* Pt2GeSi (Pmn21), (100) surface, 3.6 Å film: PBEsol mean distance to the nearest neighbour 2.440 Å, distance between the film's outermost nuclei 2.987 Å, shortest distance between two atoms 2.405 Å